r²SCAN run on O₄PdSb [I4₁md] (remark: metallic, and in good metals electrons carry most of the heat) finished: bulk/shear modulus ratio = 2.93, longitudinal sound velocity = 6.37 km s⁻¹, speed of sound (transverse waves) = 3.09 km s⁻¹, average elastic wave velocity vm = 3.47 km s⁻¹, ΘD = 457 K, minimum lattice thermal conductivity = 1.4 W/mK
r2SCAN+rVV10 run on C13H22N2O2 [P-1] finished: distance to the convex hull = 86 meV atom⁻¹, E_coh = 4.54 eV/atom, volumetric mass density = 1.31 g/cm³
r²SCAN run on HgO₆TeTi [P-31c] finished: electron band mass = 0.41 m0
HSE06 run on GaC₄N₂H₄I₃ [P-1] finished: calculated band gap = 3.3 eV
r²SCAN run on B33 HfNi [Cmcm] finished: Ni quadrupolar coupling magnitude = 20.2 MHz, maximum nickel nuclear quadrupole resonance (NQR) frequency = 10.4 MHz
r2SCAN+rVV10 shifted to the HSE06 gap run on Rb₂Se₃TeY₂ [P3m1] finished: refractive index extrapolated to infinite wavelength = 2.32, high-frequency dielectric constant = 5.38, index of refraction at 589 nm = 2.50, optical birefringence (λ → ∞) = 0.107, optical anisotropy Δn (589 nm) = 0.174, direct-transition absorption onset at α = 1 × 10⁴ cm⁻¹ = 2.91 eV
r2SCAN+rVV10 run on C₂H₂F₃KO₄S [P2₁/c] finished: volumetric mass density = 2.11 g/cm³
r2SCAN+rVV10 run on I₆KPu [R-3] finished: distance between the nearest plutonium and iodine atoms = 2.94 angstrom, distance between the nearest potassium and iodine atoms = 3.49 angstrom
r²SCAN run on Ba2CaTaO6 [C2/m] finished: total magnetic moment per atom = 0.1 μB/atom
r²SCAN run on Mo2Rh9Cu [P4/mmm] finished: E_f = -0.2 eV/atom
r²SCAN run on La₂Ni₂Zn [Cmmm] finished: interband ε2 at 3 eV = 10, interband ε2 at 5 eV = 6.4
r²SCAN run on Ga₃HfIr₄Y₂ [P-4m2] finished: PDOS(EF) of yttrium 4d orbitals per eV per atom of Y = 0.48, PDOS(EF) of hafnium 5d orbitals per eV per atom of Hf = 0.52, PDOS(EF) of iridium 5d orbitals per eV per atom of Ir = 0.30, PDOS(EF) of gallium 4s orbitals per eV per atom of Ga = 0.051, PDOS(EF) of gallium 4p orbitals per eV per atom of Ga = 0.32
r²SCAN run on Ni₇V [Fm-3m] finished: real dielectric function ε1(633 nm) = -18, dielectric loss factor ε″ at 633 nm wavelength = 29
r2SCAN shifted to the HSE06 gap run on Li3CrH6 [R-3c] finished: n⊥c (λ = 589 nm) = 1.94, nc(589 nm) = 1.90
r²SCAN run on Cu₂RhZn₃ [Cmmm] finished: occupation n_4d per Rh atom = 8.8, occupied Rh 4d band center relative to the Fermi level = -2.47 eV, occupation n_3d per Cu atom = 9.8, occupied Cu 3d band center relative to the Fermi level = -3.42 eV, occupation n_3d per Zn atom = 10, occupied Zn 3d band center relative to the Fermi level = -7.60 eV
r²SCAN run on Ag5Zn7 [C2/m] finished: real dielectric function ε1(633 nm) = -15, dielectric loss factor ε″ at 633 nm wavelength = 15
r²SCAN run on SmCoIn5 [P4/mmm] finished: B0 = 76 GPa
r2SCAN+U run on CaMg₆NiO₈ [P4/mmm] finished: electron density-of-states effective mass = 6.2 m0, 300 K effective density of conduction-band states NC = 3.9e+20 cm⁻³, ΔE to next CB (same spin) = 0.49 eV, valence-band hole effective mass = 5.4 m0, density of states effective mass of holes = 9.1 m0, effective density of states in the valence band at 300 K = 6.9e+20 cm⁻³
r²SCAN run on GaSc₆Si₂ [Immm] finished: occupation n_3p per Si atom = 3.3, occupied Si 3p band center relative to the Fermi level = -2.91 eV
r²SCAN run on Ba₄CaO₁₂Sn₃ [Im-3m] finished: shear elastic modulus = 62.8 GPa, E = 161 GPa, lateral contraction ratio ν = 0.28, volumetric mass density = 6.29 g/cm³, bulk modulus under hydrostatic loading = 123 GPa, universal elastic anisotropy index = 0.31
r²SCAN run on Ba₃Ga₂In₃ [P6₃/mmc] finished: shear elastic modulus = 19.5 GPa, E = 49.3 GPa, lateral contraction ratio ν = 0.27, volumetric mass density = 5.88 g/cm³, bulk modulus under hydrostatic loading = 35.2 GPa, universal elastic anisotropy index = 0.07
r²SCAN run on PdSSe₂Y₄ [P2/m] finished: average imaginary part of the interband relative permittivity (800–2500 nm) = 22
r²SCAN run on Ni₅YZn₇ [Imm2] finished: ratio of absorption cross-section to particle volume for a small sphere suspended in water at wavelengths of 400 to 700 nm = 17 μm²/μm³, ratio of absorption cross-section to particle volume for a small sphere suspended in water at wavelengths of 700 to 1350 nm = 4.4 μm²/μm³
r²SCAN run on AlGaIn₂S₆ [C2/c] finished: ⟨q_Bader⟩(In) = 1.43 e, ⟨q_Bader⟩(Ga) = 1.33 e, ⟨q_Bader⟩(Al) = 2.35 e, ⟨q_Bader⟩(S) = -1.09 e